At the r2SCAN+rVV10 on r2SCAN geometries level, an extra Sn atom in organosilicate glass (SiCOH) with one methyl group to each Si (Fermi level at mid-gap) (remark: not checked against measurements; the glass is a bond-switching model; a higher charge may be more stable; no lower charge was tried) shows a most stable charge state of 0.00 e.

At the PBEsol on r2SCAN geometries level, an additional cobalt atom in the amorphous Al2SiO5 matrix (net charge 0, mean of per-cell minimum-energy sites) (remark: not checked against measurements; a learned potential made the glass) shows a formation energy in the Co-rich limit (bulk Co reference) of 2.90 eV and a solution energy relative to an isolated Co atom of -2.92 eV.